Computed values

Sc<sub>4</sub>MgPt<sub>5</sub> (P4/mmm, tetragonal)
functional: r²SCAN
real permittivity ε′ at 633 nm: -9.6
imaginary part of the dielectric constant at a wavelength of 633 nm: 9.2

Co<sub>3</sub>B (Cmcm, orthorhombic)
functional: r²SCAN
real permittivity ε′ at 633 nm: -3.0
imaginary part of the dielectric constant at a wavelength of 633 nm: 21

CoPt<sub>5</sub> (P4/mmm, tetragonal)
functional: r²SCAN
real permittivity ε′ at 633 nm: -20
imaginary part of the dielectric constant at a wavelength of 633 nm: 25

ordered RhGa<sub>0.5</sub>Al<sub>0.5</sub> (Pmma, orthorhombic)
functional: r²SCAN
real permittivity ε′ at 633 nm: 2.1
imaginary part of the dielectric constant at a wavelength of 633 nm: 13

ordered Sr<sub>0.5</sub>Ca<sub>0.5</sub>Sn<sub>2</sub> (F-43m, cubic)
functional: r²SCAN
real permittivity ε′ at 633 nm: -14
imaginary part of the dielectric constant at a wavelength of 633 nm: 7.7

YRh4Sn6 (I-42m)
functional: r²SCAN
real permittivity ε′ at 633 nm: 14
imaginary part of the dielectric constant at a wavelength of 633 nm: 18

PdSeS (P3m1)
functional: r2SCAN+rVV10
real permittivity ε′ at 633 nm: -4.0
imaginary part of the dielectric constant at a wavelength of 633 nm: 30

YPdAsO (P4/nmm, tetragonal)
functional: r²SCAN
real permittivity ε′ at 633 nm: 6.0
imaginary part of the dielectric constant at a wavelength of 633 nm: 1.0

CaRhGa (P4/nmm, tetragonal)
functional: r²SCAN
real permittivity ε′ at 633 nm: -1.8
imaginary part of the dielectric constant at a wavelength of 633 nm: 16

RhZn<sub>5</sub> (Immm, orthorhombic)
functional: r²SCAN
real permittivity ε′ at 633 nm: 7.3
imaginary part of the dielectric constant at a wavelength of 633 nm: 16

Sr<sub>2</sub>RhCu<sub>3</sub>Ge<sub>4</sub> (P-4m2, tetragonal)
functional: r²SCAN
real permittivity ε′ at 633 nm: -9.2
imaginary part of the dielectric constant at a wavelength of 633 nm: 11

Ba<sub>5</sub>In<sub>2</sub>Al<sub>3</sub>Sn (P-6m2, hexagonal)
functional: r²SCAN
real permittivity ε′ at 633 nm: 2.2
imaginary part of the dielectric constant at a wavelength of 633 nm: 18

Ba<sub>2</sub>CuZn<sub>3</sub> (Fmmm, orthorhombic)
functional: r²SCAN
real permittivity ε′ at 633 nm: -12
imaginary part of the dielectric constant at a wavelength of 633 nm: 9.8

Ti4SnC2Bi (P-6m2)
functional: r²SCAN
real permittivity ε′ at 633 nm: 0.95
imaginary part of the dielectric constant at a wavelength of 633 nm: 17

Mg<sub>3</sub>Pd<sub>7</sub>P<sub>2</sub> (Cmmm, orthorhombic)
functional: r²SCAN
real permittivity ε′ at 633 nm: -9.2
imaginary part of the dielectric constant at a wavelength of 633 nm: 19

LaIn8 (I4/mmm)
functional: r²SCAN
real permittivity ε′ at 633 nm: -35
imaginary part of the dielectric constant at a wavelength of 633 nm: 28